At the HSE06 level, interstitial H next to interstitial H in BN in F-43m (charge +1, spin 1/2, about C3v symmetry, nucleus: B with 2 H at 1.31 to 1.42 Å and 3 N at 1.50 to 1.51 Å, 1.31 Å from the atom with the most spin) (remark: this charge is never the stable one) shows a CQ(¹¹B) of 1.89 MHz, an EFG asymmetry parameter η of 0.00, an atomic spin population (Voronoi partitioning) of 0.142 electrons, a net s-electron spin within the atom's projector augmented-wave sphere of 0.015 electrons and a site-projected net spin of p character (PAW sphere) of 0.169 electrons.